ring opening of adsorbed cyclo[CCHCHCHCCHCHCH] to CHCHCCHCHCHCCH* on Rh(100) by r2SCAN+rVV10//rev-vdW-DF2 (remark: the same calculation in rev-vdW-DF2 missed its lab check) → barrier height from the adsorbed reactant to the transition state 0.74 eV
elementary step Al(CH3)3* → Al(CH3)2* + CH3* over Al/Cu-terminated CuAl2(101) (θ phase) by RPBE//rev-vdW-DF2 (remark: it probably has a faster way to split) → barrier height from the adsorbed reactant to the transition state 0.01 eV, energy of the activated complex relative to the reactant in the gas phase -0.02 eV
CH3CH2CH3* dissociation to CH3CHCH3* and H* on NiSi(010) with mixed Ni/Si termination (indexed with b < a < c) by rev-vdW-DF2 (remark: this method missed its lab check) → barrier height from the adsorbed reactant to the transition state 1.19 eV, energy of the activated complex relative to the reactant in the gas phase 0.88 eV
reaction Al(N(CH3)2)F2* → Al(N(CH3)2)F* + F* on Al-terminated D023-ZrAl3(110) by rev-vdW-DF2 (remark: this method missed its lab check) → barrier height from the adsorbed reactant to the transition state 0.47 eV, energy of the activated complex relative to the reactant in the gas phase -2.20 eV
the reaction cyclo[CH(SiCl3)CHCHCHCH]* → cyclo[CH(SiCl2)CHCHCHCH]* + Cl* on Mo/Si-terminated tetragonal MoSi2(110) by optB88-vdW//rev-vdW-DF2 (remark: the same calculation in rev-vdW-DF2 missed its lab check; the barrier may be far too high, as the path may not begin at the reactant's lowest pose; DFT didn't follow the whole path; the saddle is mainly another motion than the bond's breaking) → barrier height from the adsorbed reactant to the transition state 0.49 eV, energy of the activated complex relative to the reactant in the gas phase -1.28 eV
SiHCl3(ads) → SiCl3(ads) + H(ads) on Mo3Si(110) (Si termination, I precoverage 5.9 nm⁻²), simulation cell of 1.35 nm² in the surface plane by r2SCAN+rVV10//rev-vdW-DF2 (remark: the same calculation in rev-vdW-DF2 missed its lab check on clean surfaces' barriers; the barrier may be too high, as the path starts above the reactants' lowest state; the layer rearranges into a higher form than its reference, and a lower one may exist) → barrier height from the adsorbed reactant to the transition state 1.78 eV, energy of the activated complex relative to the reactant in the gas phase 1.45 eV
N2O* dissociation to N2* + O* on Cl/Mo(110) with 8.9 Cl atoms/nm², simulation cell of 1.12 nm² in the surface plane by rev-vdW-DF2 (remark: this method missed its lab check on clean surfaces' barriers; the layer rearranges into a higher form than its reference, and a lower one may exist; an adsorbed state may be short-lived; the barrier may be far too high, as the path may not begin at the reactant's lowest pose) → barrier height from the adsorbed reactant to the transition state 0.45 eV
step Ru(acac)3* → Ru(acac)2* + acac* on the (0001) face of ruthenium precovered by 5.0 CH3 adsorbates per nm², 1.59 nm² cell, acac: acetylacetonate by RPBE//rev-vdW-DF2 (remark: the barrier may be too high, as the path starts above the reactants' lowest state; a lower path may have been missed; the reactant is unbound in this method, so this means little) → barrier height from the adsorbed reactant to the transition state 1.92 eV
the reaction CHNH2* → CNH2* + H* on Al/Cu-terminated η2-CuAl(001) (axes b < c < a) by RPBE//rev-vdW-DF2 → barrier height from the adsorbed reactant to the transition state 1.44 eV
the reaction Ru(tmm)* → Ru(CH2C(CH)CH2)* + H* on Al/Ru-terminated RuAl(110), tmm: trimethylenemethane by rev-vdW-DF2 (remark: this method missed its lab check) → barrier height from the adsorbed reactant to the transition state 0.28 eV
H atom transfer from adsorbed CHNH2 to the Si-terminated Mo5Si3(110) surface, leaving CNH2* by RPBE//rev-vdW-DF2 → barrier height from the adsorbed reactant to the transition state 0.55 eV
F loss from SiFCH3* to give SiCH3* and F* on the Si-terminated (210) facet of HfSi (axis convention b < c < a) by RPBE//rev-vdW-DF2 → barrier height from the adsorbed reactant to the transition state 0.11 eV
the reaction SiH4* → SiH3* + H* on Si-terminated PtSi(011) (axes b < a < c) precovered with 3.8 CH3 per nm², 1.58 nm² cell by optB88-vdW//rev-vdW-DF2 (remark: the same calculation in rev-vdW-DF2 missed its lab check on clean surfaces' barriers) → barrier height from the adsorbed reactant to the transition state 0.69 eV, E_a of the reverse step, with the products adsorbed apart as the reference 1.86 eV, energy of the activated complex relative to the reactant in the gas phase 0.36 eV
reaction AlH3(N(CH3)3)* → AlH2(N(CH3)3)* + H* on Al/Ni-terminated NiAl(110) precovered with 2.4 dmap per nm², 1.64 nm² cell, dmap: 1-dimethylamino-2-propoxide by rev-vdW-DF2 (remark: this method missed its lab check on clean surfaces' barriers; the layer has a lower arrangement that the search missed) → barrier height from the adsorbed reactant to the transition state 0.10 eV
reaction Ti(cyclo[CCHCHCHCH])Cl3* → TiCl3* + cyclo[CCHCHCHCH]* on Si-terminated C49-TiSi2(021) (axes a < c < b) by rev-vdW-DF2 (remark: this method missed its lab check; the saddle has no imaginary mode on a rigid slab; a much lower path may exist; DFT didn't follow the whole path) → barrier height from the adsorbed reactant to the transition state 1.20 eV
reaction Co(acac)2* → Co(CH3C(O)CHC(CH2)O)(acac)* + H* on Co/Si-terminated CoSi(100) precovered with 14.1 Si per nm², 1.56 nm² cell, acac: acetylacetonate by optB88-vdW//rev-vdW-DF2 (remark: the same calculation in rev-vdW-DF2 missed its lab check on clean surfaces' barriers; the surface itself rearranges; an adsorbed state may be short-lived) → barrier height from the adsorbed reactant to the transition state 1.18 eV